DFT results

Compound & Space group & Functional & Result \\
\hline
CoFeLa$_2$O$_8$Sr$_2$ & Amm2, No. 38 & r2SCAN & heat of formation -2.80 eV atom⁻¹ \\
Mg$_6$O$_8$V & Fm-3m, No. 225 & HSE06 & volume per atom 9.8 Å³ per atom \\
Cd$_{15}$Mg$_8$S$_{24}$Zn & P1, No. 1 & r2SCANh & magnetic moment per atom 0.00 μB/atom \\
AlCo$_4$Os & C2/m, No. 12 & r2SCAN & calculated bandgap energy 0.00 eV \\